DFT results

Q: What does PBEsol+DMFT give for GeO₄V in I4₁md, No. 109?
A: The largest lasting moment of a d shell in the paramagnet is 1.011 μB and the largest instantaneous moment of a d shell is 1.548 μB.